Calculated properties

| Formula | Space group | Functional | Calculated energy band gap [eV] |
|---|---|---|---|
| Ca2 Ga1 Ir1 | R3m | r2SCAN+rVV10 | 0.00 |